Calculated properties

Calculations on Be5As2Se2 [#115] with diffusion Monte Carlo on cohesion (with LDA's fixed nodes, against r²SCAN) yield a correction by diffusion Monte Carlo to the cohesive energy of -0.21 eV per atom.
With diffusion Monte Carlo on cohesion (with LDA's fixed nodes, against r²SCAN), we obtain for calcite-type aluminum orthoborate a correction by diffusion Monte Carlo to the cohesive energy of -0.01 eV per atom.
With diffusion Monte Carlo on cohesion (with LDA's fixed nodes, against r²SCAN), we obtain for LiCaP [Pnma] a correction by diffusion Monte Carlo to the cohesive energy of -0.12 eV per atom.
With diffusion Monte Carlo on cohesion (with LDA's fixed nodes, against r²SCAN+rVV10), we obtain for 3R-ZrCl2 [R3m] a correction by diffusion Monte Carlo to the cohesive energy of -0.11 eV per atom.
With diffusion Monte Carlo on cohesion (with LDA's fixed nodes, against r²SCAN), we obtain for vacancy-ordered double perovskite cesium hexabromotellurate a correction by diffusion Monte Carlo to the cohesive energy of 0.03 eV per atom.
Calculations on rock-salt magnesium selenide with diffusion Monte Carlo on cohesion (with LDA's fixed nodes, against r²SCAN) yield a correction by diffusion Monte Carlo to the cohesive energy of -0.05 eV per atom.
With diffusion Monte Carlo on cohesion (with LDA's fixed nodes, against r²SCAN+rVV10), we obtain for TeO2 [Fdd2] a correction by diffusion Monte Carlo to the cohesive energy of -0.36 eV per atom.
Calculations on RbSb2O5F [#109] with diffusion Monte Carlo on cohesion (with LDA's fixed nodes, against r²SCAN+rVV10) yield a correction by diffusion Monte Carlo to the cohesive energy of -0.04 eV per atom.
With diffusion Monte Carlo on cohesion (with LDA's fixed nodes, against r²SCAN), we obtain for orthorhombic perovskite yttrium scandate a correction by diffusion Monte Carlo to the cohesive energy of 0.04 eV per atom.